Calculated properties

formula & system & method & remark & energy of the unreacted molecule adjacent to the bond vs. the isolated molecule and guest-free glass [eV] \\
\hline
amorphous-phase As₂Se₃ & reaction As-Se + NH3 → As-NH2 + H-Se of one molecule with one As-Se bond, at one 2.5 Å bond picked as typical, with the attacked As bonded to 3 Se, and the leaving Se to 2 As at an angle of 88° to the bond & r2SCAN on r2SCAN+rVV10 geometries & not checked against measurements; a learned potential made the glass & 0.27 \\
amorphous-phase Zn₂SiO₄ & reaction Zn-O + H2 → Zn-H + H-O of one molecule with one Zn-O bond, at one 1.87 Å bond picked as typical, with the attacked Zn bonded to 4 O, and the leaving O to 1 Si and 2 Zn at angles of 111° and 127° to the bond & r2SCAN+rVV10 & not checked against measurements; a learned potential made the glass; the search is unsure in glasses with a metal & -0.10 \\
organosilicate glass (SiCOH) with CH3/Si = 1/3 (Si₃₀C₁₀O₅₅H₃₀ model) & reaction Si-O + CH3OH → Si-OCH3 + H-O of one molecule with one Si-O bond, at one 1.6 Å bond picked as typical, with the attacked Si bonded to 4 O, and the leaving O to 2 Si at an angle of 147° to the bond & rev-vdW-DF2 on r2SCAN+rVV10 geometries & not checked against measurements; the glass is a bond-switching model & -0.28 \\
amorphous GeSe & reaction Ge-Ge + NH3 → Ge-NH2 + H-Ge of one molecule with one Ge-Ge bond, at one 2.64 Å bond picked as typical, with the attacked Ge bonded to 2 Se and 1 Ge, and the leaving Ge to 2 Se and 2 Ge at angles of 109°, 111° and 131° to the bond & PBE0-D3(BJ) on r2SCAN+rVV10 geometries & not checked against measurements; a learned potential made the glass; includes a lasting rearrangement of the glass & 0.47 \\
amorphous GeSe2 & reaction Se-Se + CH3OH → Se-OCH3 + H-Se of one molecule with one Se-Se bond, at one 2.35 Å bond picked as typical, with the attacked Se bonded to 1 Se and 1 Ge, and the leaving Se to 1 Se and 1 Ge at an angle of 100° to the bond & PBE0-D3(BJ) on r2SCAN+rVV10 geometries & not checked against measurements; a learned potential made the glass & -0.48 \\
SiO₂ (amorphous, Si:OH = 6:1, model formula Si₃₆O₇₅H₆) & reaction Si-OH + HBr → Si-Br + H2O of one molecule with one Si-OH bond, at one 1.61 Å bond picked as typical, with the attacked Si bonded to 4 O, and the leaving O to 1 H and 1 Si at an angle of 125° to the bond & PBE0-D3(BJ) on r2SCAN+rVV10 geometries & not checked against measurements; the glass is a bond-switching model & -0.34 \\
amorphous-phase TeO₂ & reaction Te-O + NH3 → Te-NH2 + H-O of one molecule with one Te-O bond, at one 1.95 Å bond picked for a low transition state, with the attacked Te bonded to 4 O, and the leaving O to 2 Te at an angle of 134° to the bond & r2SCAN on r2SCAN+rVV10 geometries & not checked against measurements; a learned potential made the glass & 0.34 \\
amorphous Si4O5N2 & reaction Si-N + HBr → Si-Br + H-N of one molecule with one Si-N bond, at one 1.73 Å bond picked as typical, with the attacked Si bonded to 3 O and 1 N, and the leaving N to 3 Si at angles of 111° and 117° to the bond & rev-vdW-DF2 on r2SCAN+rVV10 geometries & not checked against measurements; a learned potential made the glass & -0.39 \\
amorphous Ta3N5 & reaction Ta-N + NH3 → Ta-NH2 + H-N of one molecule with one Ta-N bond, at one 2.04 Å bond picked as typical, with the attacked Ta bonded to 6 N, and the leaving N to 4 Ta at angles of 99°, 112° and 127° to the bond & r2SCAN+rVV10 & not checked against measurements; a learned potential made the glass; other bonds change too; the search is unsure in glasses with a metal & -0.64 \\
amorphous Si₄₀O₇₀ cell representing SiOₓ at x = 1.75 & reaction Si-Si + NH3 → Si-NH2 + H-Si of one molecule with one Si-Si bond, at one 2.37 Å bond picked for a low transition state, with the attacked Si bonded to 3 O and 1 Si, and the leaving Si to 3 O and 1 Si at angles of 107°, 110° and 112° to the bond & r2SCAN+rVV10 & not checked against measurements; the glass is a bond-switching model & -0.69 \\
amorphous-phase HfSiO₄ & reaction Si-O + NH3 → Si-NH2 + H-O of one molecule with one Si-O bond, at one 1.59 Å bond picked for a low transition state, with the attacked Si bonded to 4 O, and the leaving O to 1 Si and 1 Hf at an angle of 117° to the bond & PBE0-D3(BJ) on r2SCAN+rVV10 geometries & not checked against measurements; a learned potential made the glass; other bonds change too; the search is unsure in glasses with a metal & -1.78 \\
organosilicate glass (SiCOH) with 25% of the bridging O atoms replaced by CH₂ (Si₃₂C₁₆O₄₈H₃₂ supercell) & reaction Si-C + CH3OH → Si-OCH3 + H-C of one molecule with one Si-C bond, at one 1.85 Å bond picked as typical, with the attacked Si bonded to 2 O and 2 C, and the leaving C to 2 H and 2 Si at angles of 109°, 109° and 110° to the bond & rev-vdW-DF2 on r2SCAN+rVV10 geometries & not checked against measurements; the glass is a bond-switching model & -0.08 \\
amorphous hydrogenated silicon-rich nitride (SiN:H) with 13 atomic percent hydrogen (simulation cell Si₅₂N₅₆H₁₆) & reaction Si-Si + NH3 → Si-NH2 + H-Si of one molecule with one Si-Si bond, at one 2.37 Å bond picked as typical, with the attacked Si bonded to 2 N and 2 Si, and the leaving Si to 1 H, 2 N and 1 Si at angles of 100°, 114° and 119° to the bond & r2SCAN+rVV10 & not checked against measurements; the glass is a bond-switching model & -0.60 \\
amorphous-phase LaAlO₃ & reaction La-O + H2 → La-H + H-O of one molecule with one La-O bond, at one 2.22 Å bond picked for a low product, with the attacked La bonded to 6 O, and the leaving O to 3 La at angles of 118° and 127° to the bond & r2SCAN+rVV10 & not checked against measurements; a learned potential made the glass; the search is unsure in glasses with a metal & 0.06 \\
amorphous-phase SrTiO₃ & reaction Sr-O + H2 → Sr-H + H-O of one molecule with one Sr-O bond, at one 2.47 Å bond picked for a low product, with the attacked Sr bonded to 8 O, and the leaving O to 1 Ti and 2 Sr at angles of 102° and 117° to the bond & r2SCAN on r2SCAN+rVV10 geometries & not checked against measurements; a learned potential made the glass; other bonds change too; the search is unsure in glasses with a metal & 0.41 \\
amorphous-phase Hf₂Si₂O₅N₂ & reaction Hf-N + H2 → Hf-H + H-N of one molecule with one Hf-N bond, at one 2.22 Å bond picked as typical, with the attacked Hf bonded to 3 O and 4 N, and the leaving N to 4 Hf at angles of 94°, 112° and 113° to the bond & r2SCAN+rVV10 & not checked against measurements; a learned potential made the glass; the search is unsure in glasses with a metal; includes a lasting rearrangement of the glass & -0.29 \\
amorphous-phase Al₂SiO₅ & reaction Al-O + H2 → Al-H + H-O of one molecule with one Al-O bond, at one 1.74 Å bond picked as typical, with the attacked Al bonded to 4 O, and the leaving O to 3 Al at angles of 100° and 129° to the bond & rev-vdW-DF2 on r2SCAN+rVV10 geometries & not checked against measurements; a learned potential made the glass; the search is unsure in glasses with a metal & 1.19 \\
hydrogenated amorphous carbon (a-C:H) with 36% H (modelled as C96H54) & reaction C=C + HBr → C(Br)-CH of one molecule with one C=C bond, at one 1.35 Å bond picked for a low transition state, with the attacked C bonded to 1 H and 2 C, and the double bond's other C to 1 H and 2 C at angles of 118° and 125° to the bond & rev-vdW-DF2 on r2SCAN+rVV10 geometries & not checked against measurements; the glass is a bond-switching model; the molecule is no longer intact at the start & -0.75 \\
amorphous-phase GeS₂ & reaction Ge-S + H2S → Ge-SH + H-S of one molecule with one Ge-S bond, at one 2.22 Å bond picked as typical, with the attacked Ge bonded to 4 S, and the leaving S to 2 Ge at an angle of 106° to the bond & r2SCAN on r2SCAN+rVV10 geometries & not checked against measurements; a learned potential made the glass & -0.10 \\
amorphous-phase CaMgSi₂O₆ & reaction Ca-O + NH3 → Ca-NH2 + H-O of one molecule with one Ca-O bond, at one 2.38 Å bond picked for a low transition state, with the attacked Ca bonded to 5 O, and the leaving O to 1 Si and 3 Ca at angles of 112°, 118° and 136° to the bond & rev-vdW-DF2 on r2SCAN+rVV10 geometries & not checked against measurements; a learned potential made the glass; other bonds change too; the search is unsure in glasses with a metal & 0.18 \\
amorphous-phase GeO₂ & reaction Ge-O + NH3 → Ge-NH2 + H-O of one molecule with one Ge-O bond, at one 1.76 Å bond picked as typical, with the attacked Ge bonded to O at 1.76, O at 1.76, O at 1.76 and O at 1.77 Å, and the leaving O to 2 Ge at an angle of 126° to the bond & r2SCAN on r2SCAN+rVV10 geometries & not checked against measurements; a learned potential made the glass; other bonds change too; includes a lasting rearrangement of the glass & -0.91 \\
amorphous Si-O-C network in which 9% of the atoms are C and none are H (model stoichiometry Si₄₂C₁₀O₆₄) & reaction Si-O + HBr → Si-Br + H-O of one molecule with one Si-O bond, at one 1.65 Å bond picked for a low transition state, with the attacked Si bonded to 3 O and 1 C, and the leaving O to 2 Si at an angle of 92° to the bond & PBE0-D3(BJ) on r2SCAN+rVV10 geometries & not checked against measurements; the glass is a bond-switching model & -0.56 \\
amorphous MgSiO3 & reaction Si-O + H2 → Si-H + H-O of one molecule with one Si-O bond, at one 1.56 Å bond picked for a low transition state, with the attacked Si bonded to 4 O, and the leaving O to 1 Si and 1 Mg at an angle of 144° to the bond & r2SCAN on r2SCAN+rVV10 geometries & not checked against measurements; a learned potential made the glass; the search is unsure in glasses with a metal & -0.03 \\
hydrogenated amorphous silicon carbide (a-SiC:H, 42 at.% H, Si₄₀C₄₄H₆₀ cell) & reaction Si-H + H2S → Si-SH + H2 of one molecule with one Si-H bond, at one 1.49 Å bond picked as typical, with the attacked Si bonded to 2 H and 2 C, and the leaving H to 1 Si & PBE0-D3(BJ) on r2SCAN+rVV10 geometries & not checked against measurements; the glass is a bond-switching model & 0.16 \\
densified SiO₂ glass & reaction Si-O + HCl → Si-Cl + H-O of one molecule with one Si-O bond, at one 1.65 Å bond picked for a low transition state, with the attacked Si bonded to 4 O, and the leaving O to 2 Si at an angle of 116° to the bond & r2SCAN on r2SCAN+rVV10 geometries & not checked against measurements; the glass is a bond-switching model & -0.13 \\
fluorosilicate glass (SiOF) with 7% F (modelled as Si36F8O68) & reaction Si-O + HBr → Si-Br + H-O of one molecule with one Si-O bond, at one 1.59 Å bond picked as typical, with the attacked Si bonded to 1 F and 3 O, and the leaving O to 2 Si at an angle of 153° to the bond & r2SCAN+rVV10 & not checked against measurements; the glass is a bond-switching model & -0.24 \\
P-doped amorphous SiO2 (PSG) with eight Si atoms for every P atom (simulation cell Si₃₂P₄O₇₄) & reaction Si-O + CH3OH → Si-OCH3 + H-O of one molecule with one Si-O bond, at one 1.63 Å bond picked for a low transition state and for a low product, with the attacked Si bonded to 4 O, and the leaving O to 2 Si at an angle of 126° to the bond & r2SCAN on r2SCAN+rVV10 geometries & not checked against measurements; the glass is a bond-switching model & -0.13 \\
amorphous hydrogenated silicon with 10 at.% hydrogen content (simulated as H₁₂Si₁₀₈) & reaction Si-H + HBr → Si-Br + H2 of one molecule with one Si-H bond, at one 1.5 Å bond picked as typical, with the attacked Si bonded to H at 1.50, Si at 2.38, Si at 2.39 and Si at 2.41 Å, and the leaving H to 1 Si & PBE0-D3(BJ) on r2SCAN+rVV10 geometries & not checked against measurements; a learned potential made the glass; some cells of the glass have a lower form & 0.84 \\
amorphous-phase Zr₂Al₂O₇ & reaction Al-O + H2 → Al-H + H-O of one molecule with one Al-O bond, at one 2.08 Å bond picked as typical, with the attacked Al bonded to 5 O, and the leaving O to 2 Al and 2 Zr at angles of 91°, 94° and 109° to the bond & r2SCAN+rVV10 & not checked against measurements; a learned potential made the glass; the search is unsure in glasses with a metal & 0.99 \\
amorphous-phase WO₃ & reaction W-O + NH3 → W-NH2 + H-O of one molecule with one W-O bond, at one 1.7 Å bond picked as typical, with the attacked W bonded to 5 O, and the leaving O to 1 W & PBE0-D3(BJ) on r2SCAN+rVV10 geometries & not checked against measurements; a learned potential made the glass; its cells are open ones, with large voids; the search is unsure in glasses with a metal & -1.25 \\
amorphous SiBCN containing 8 atomic percent hydrogen (modeled as Si₂₈B₂₄N₅₄C₈H₁₀) & reaction B-N + HBr → B-Br + H-N of one molecule with one B-N bond, at one 1.47 Å bond picked for a low product, with the attacked B bonded to 3 N, and the leaving N to 3 B at angles of 96° and 118° to the bond & rev-vdW-DF2 on r2SCAN+rVV10 geometries & not checked against measurements; the glass is a bond-switching model; this glass's gap and easiest reactions may be those of defects & -0.35 \\